BeO in P6₃mc, cleavage on the (10-10) plane, wurtzite, cleaved across the 1.56 Å interlayer spacing, mixed Be/O termination on both faces by DFT (r2SCAN) → unrelaxed E_sep (opening δ = 1.05 Å) 3.318 J/m^2, unrelaxed E_sep (opening δ = 1.4 Å) 3.942 J/m^2, unrelaxed E_sep (opening δ = 1.9 Å) 4.426 J/m^2, unrelaxed E_sep (opening δ = 2.6 Å) 4.709 J/m^2, unrelaxed E_sep (opening δ = 3.6 Å) 4.825 J/m^2, unrelaxed W_sep at large separation 4.852 J/m^2
CuZn in Pm-3m, cleavage on the (110) plane, cleaved between atomic layers 2.06 Å apart, each surface terminated by both Cu and Zn by DFT (r2SCAN) → unrelaxed E_sep (opening δ = 0.15 Å) 0.094 J/m^2, unrelaxed E_sep (opening δ = 0.3 Å) 0.310 J/m^2, unrelaxed E_sep (opening δ = 0.45 Å) 0.582 J/m^2, unrelaxed E_sep (opening δ = 0.5 Å) 0.679 J/m^2, unrelaxed E_sep (opening δ = 0.6 Å) 0.872 J/m^2, unrelaxed E_sep (opening δ = 0.8 Å) 1.238 J/m^2
Ir in Fm-3m, cleavage through a sheet of Al on Ir sites in the (111) plane, 1 Al per 4 primitive in-plane unit cells (planar density 3.91 × 10¹⁴ cm⁻²), electrically neutral cell, fracture plane between layers initially 2.22 Å apart by DFT (r2SCAN) → unrelaxed W_sep at large separation 5.118 J/m^2
Fe in Im-3m, cleavage through a sheet of As on Fe sites in the (100) plane, 1 As per 4 primitive in-plane unit cells (planar density 3.22 × 10¹⁴ cm⁻²), electrically neutral cell, fracture plane between layers initially 1.39 Å apart by DFT (PBEsol) → unrelaxed E_sep (opening δ = 0.25 Å) 0.365 J/m^2, unrelaxed E_sep (opening δ = 0.45 Å) 0.971 J/m^2, unrelaxed E_sep (opening δ = 0.59 Å) 1.459 J/m^2, unrelaxed E_sep (opening δ = 0.65 Å) 1.672 J/m^2, unrelaxed E_sep (opening δ = 0.9 Å) 2.514 J/m^2, unrelaxed E_sep (opening δ = 1.4 Å) 3.697 J/m^2
Rh in Fm-3m, cleavage through a sheet of Nb on Rh sites in the (111) plane, 1 Nb per 4 primitive in-plane unit cells (planar density 4.0 × 10¹⁴ cm⁻²), electrically neutral cell, fracture plane between layers initially 2.19 Å apart by DFT (r2SCAN) (remark: r2SCAN probably overstates the clean faces' magnetism) → unrelaxed E_sep (opening δ = 2.2 Å) 4.504 J/m^2, unrelaxed W_sep at large separation 4.876 J/m^2
ZrSi₂ in Cmcm, cleavage on the (100) plane, C49 structure, axes c < a < b, cut through an atomic plane whose atoms are split between the two faces, 1 Zr + 1 Si per cell outermost on one face and 1 Zr + 3 Si per cell on the other by DFT (r2SCAN) (remark: r2SCAN probably overstates the clean faces' magnetism; this cut was chosen for its relaxed work, and a flat one may break fewer bonds) → unrelaxed E_sep (opening δ = 0.15 Å) 0.106 J/m^2, unrelaxed E_sep (opening δ = 0.3 Å) 0.361 J/m^2, unrelaxed E_sep (opening δ = 0.45 Å) 0.703 J/m^2, unrelaxed E_sep (opening δ = 0.6 Å) 1.081 J/m^2, unrelaxed E_sep (opening δ = 0.8 Å) 1.584 J/m^2, unrelaxed E_sep (opening δ = 1.05 Å) 2.152 J/m^2